Calculations on the PaSO(1 1 0) surface in F-43m (6.3 Å thick film) with DFT (PBEsol) yield an E_surf of 0.37 J/m².

With DFT (PBEsol), we obtain for the ordered In0.5Ga0.5Sb(11-20) surface in P3m1 (6.7 Å thick film) an E_surf of 0.43 J/m².

Calculations on a (11-20)-oriented surface of boron phosphide (BP) in R-3m (8.1 Å thick film) with DFT (PBE) yield an E_surf of 1.94 J/m².

With PET-OMAD-S (machine-learned potential), we obtain for the PtNiSi2(1 0 0) surface in Pmn2_1 (5.3 Å thick film) an E_surf of 1.81 J/m².

With PET-OMat-S (machine-learned potential), we obtain for the (11-20) surface of Cu2SnBi in P-6m2 (6.4 Å film) an E_surf of 0.66 J/m².

Calculations on the (111) surface of W in Pm-3n (5.5 Å film) with spline MEAM (force field) yield an E_surf of 3.14 J/m². As measured, W (Im-3m) has a mean surface energy of 2.9 J/m² (crystal-vapour).

Calculations on the (110) surface of CoNi3B2 in Fmm2 (7.3 Å film) with DFT (PBE) yield an E_surf of 2.37 J/m².

With SevenNet-0 (machine-learned potential), we obtain for the MoAl12(0 0 1) surface in Im-3 (7.5 Å thick film) an E_surf of 0.77 J/m².

Calculations on the NaSnP(11-20) surface in P6_3mc (3.9 Å thick film) with TPSS (remark: doubtful: it includes the strain energy of another functional's geometry) yield an E_surf of 0.47 J/m².

Calculations on the TaWO4(1 0 0) surface in Cmmm (3.5 Å thick film) with PET-MAD-S 1.6 (machine-learned potential) yield an E_surf of 1.47 J/m².

With PET-MAD-S 1.6 (machine-learned potential), we obtain for the hcp cadmium(0001) surface (10.6 Å thick film) an E_surf of 0.35 J/m². In experiments on Cd (phase not stated), the mean surface energy is 0.675 J/m² (563 to 573 K).

With DFT (PBE), we obtain for the ordered Hf0.5Zr0.5C(11-20) surface in R-3m (6.6 Å thick film) an E_surf of 3.28 J/m².

With DFT (PBEsol), we obtain for the (111) surface of cubic BaF2 in Fm-3m (18.0 Å film) (remark: doubtful: it includes the strain energy of another functional's geometry) an E_surf of 0.32 J/m². In experiments on it, the surface energy is 0.28 J/m² (single crystal, (111) face, low temperature, cleavage).

With DFT (PBEsol), we obtain for the (0001) surface of MoRu3 in P63/mmc (8.6 Å film) an E_surf of 2.76 J/m².

With DFT (PBEsol), we obtain for the Li2VMoO4(0 1 0) surface in C2/m (6.9 Å thick film) an E_surf of 1.65 J/m².

With revPBE, we obtain for the Sr2HfSnO6(1 0 0) surface in I4/m (8.5 Å thick film) (remark: doubtful: it includes the strain energy of another functional's geometry) an E_surf of 1.09 J/m².